| formula | system | theory | remark | A_iso(⁶⁹Ga) [MHz] | ⁶⁹Ga anisotropic hyperfine parameter b (A∥ = a + 2b) [MHz] |
|---|---|---|---|---|---|
| β-Ga₂O₃ | Hf_Ga-Oᵢ associate, charge 0, spin 1/2, on the Ga site with 6 O at a mean 2.00 Å, about C1 symmetry, nucleus: Ga with 5 O at 1.86 to 2.00 Å, 2.0 Å from the atom with the most spin | PBEsol on HSE06 geometries | this charge is never the stable one; the isotropic part lacks core polarization | -67.2 | -1.22 |
| hexagonal GaN | Sn_Ga-Hᵢ associate, charge +1, spin 1/2, about Cs symmetry, nucleus: Ga with 4 N at 1.93 to 1.97 Å, 3.2 Å from the atom with the most spin | r2SCAN on HSE06 geometries | this charge is never the stable one; the isotropic part lacks core polarization; in a test radical the isotropic part was over 25% off the all-electron value | -12.3 | -0.80 |